DD-PBE0 on r2SCAN geometries predicts that an extra Ru atom in amorphous SiBCN with 8% H (charge +1, Fermi level at mid-gap, mean over cells' lowest sites) (remark: not checked against measurements; the glass is a bond-switching model; the guest binds to a flaw of the glass in some cells; charge or spin leaves the guest in some cells; the glass settled further in some cells) has a solution energy relative to an isolated Ru atom of -4.35 eV.
RPBE on rescaled r2SCAN geometries gives F trapped at a vacancy of Al in Ni3Al (space group Pm-3m) (F next to 1 Al and 2 Ni, one Ni atom moved from its own site to a site of Al, including the vacancy's formation, F taken from F2 gas, removed Al referred to the pure element) (remark: not checked against measurements; run without spin, though r2SCAN would give the crystal moments) a dissolution energy neglecting zero-point vibrations of 2.15 eV and a solution energy including r2SCAN zero-point energy of 2.16 eV.
r2SCAN+rVV10 gives one Ne atom in P2O5-SiO2 glass with an atomic ratio Si:P of 8:1 (model composition Si₃₂P₄O₇₄) (most stable site in a single supercell, center 3.08 Å from the nearest unperturbed host atom, shortest guest–host distance d(Ne–O) = 3.09 Å) (remark: not checked against measurements; the glass is a bond-switching model) a dissolution energy (referenced to the free gas, negative if favorable) of -0.15 eV and a zero-point vibrational energy (ZPVE) correction to the solution energy of 0.01 eV.
HSE06 on r2SCAN geometries predicts that an extra Ga atom in porous organosilicate glass (SiCOH) with two methyl groups to three Si (charge 0, mean over cells' lowest sites) (remark: not checked against measurements; the glass is a bond-switching model) has a solution energy relative to an isolated Ga atom of -0.23 eV.
PBEsol on r2SCAN geometries gives Ni substituting for N (Ni_N) in tetragonal Ti₂N (space group P4₂/mnm, tetragonal) (remark: not checked against measurements) a dissolution energy of Ni with bulk Ni and N₂ as reference states of 6.40 eV.
optB86b-vdW on r2SCAN geometries predicts that Ni substituting for N (Ni_N) in trigonal Nb₂N (space group P3̄1m, trigonal) (energetically preferred site among the inequivalent ones) (remark: not checked against measurements) has a dissolution energy of Ni with bulk Ni and N₂ as reference states of 5.46 eV.
HSE06 on r2SCAN geometries predicts that interstitial Be in amorphous SiO₂ (defect charge +1, EF at mid-gap, mean over cells (lowest-energy site in each)) (remark: not checked against measurements; a learned potential made the glass; charge or spin leaves the guest in some cells) has a solution energy relative to an isolated Be atom of -2.61 eV.
PBEsol on r2SCAN geometries gives Zr substituting for Ni (Zr_Ni) in cubic NiAl (space group Pm3̄m, cubic) (remark: not checked against measurements) a Zr impurity formation energy, referenced to bulk Zr and bulk Ni of 2.92 eV.
r2SCAN+rVV10 predicts that one CO molecule in amorphous SiO₂ (low density) (most stable site in a single supercell, center 3.31 Å from the nearest unperturbed host atom, shortest guest–host distance d(C–O) = 3.21 Å) (remark: not checked against measurements; the glass is a bond-switching model) has a dissolution energy (referenced to the free gas, negative if favorable) of -0.32 eV and a zero-point vibrational energy (ZPVE) correction to the solution energy of 0.02 eV.
r2SCAN+rVV10 predicts that one He atom in a-Zr₂Al₂O₇ (most stable site in a single supercell, center 2.29 Å from the nearest unperturbed host atom, shortest guest–host distance d(He–O) = 2.38 Å) (remark: not checked against measurements; a learned potential made the glass) has a dissolution energy (referenced to the free gas, negative if favorable) of 0.21 eV and a zero-point vibrational energy (ZPVE) correction to the solution energy of 0.05 eV.
PBEsol on rescaled r2SCAN geometries gives an Ar interstitial (Arᵢ) in tetragonal CuAl₂ (space group I4/mcm, tetragonal) (most stable site, Ar next to 8 Al and 4 Cu, host Al displaced off the lattice sites, Ar taken from Ar gas) (remark: not checked against measurements; the small cell strains the interstitial, raising its energy) a dissolution energy neglecting zero-point vibrations of 5.92 eV and a solution energy including r2SCAN zero-point energy of 5.95 eV.
optB86b-vdW on r2SCAN geometries predicts that Al substituting for Ti (Al_Ti) in cubic TiN (space group Fm3̄m, cubic) (chemical potentials bounded by the elemental phases or spontaneous vacancy formation, competing compounds not considered) (remark: not checked against measurements) has a solution energy of Al under Ti-rich conditions, relative to bulk Al of 0.70 eV and a solution energy of Al under N-rich conditions, relative to bulk Al of -1.81 eV.